Crystal, Symmetry, Functional, Remark, ΔEf [eV per atom]
Ge2 Sb1 Sc1 Te5, "R3m, rhombohedral", PET-OMAD-S (machine-learned potential), doubtful: it includes the strain energy of another functional's geometry, -0.4
CdPb4S5, P-6m2, PET-OMat-S (machine-learned potential), -, -0.5
Ag1 In1 Ir4 O8, "F-43m, cubic", DFT-PBE, -, -0.5
Fe1 Ge1 O4 Rb1, "Pnma, orthorhombic", PBE+U, -, -2.0
Ga1 In2 P3, "Imm2, orthorhombic", RPBE+D3, doubtful: it includes the strain energy of another functional's geometry, -0.3
T2-MgAl2C2, P-3m1, revPBE+D3(BJ), -, -0.2
Ag3 Ir3 Sb2, "P4mm, tetragonal", MACE-MPA-0 (machine-learned potential), -, 0.1
C1 N1 Nb1 Ta1, "Cm, monoclinic", rVV10, doubtful: it includes the strain energy of another functional's geometry, -0.7